DFT results

[HSE06 hybrid DFT] ullmannite-type IrSbSe [P2_13, No. 198]: theoretical largest gap near EF = 1.933 eV, theoretical occupied-unoccupied gap = 1.933 eV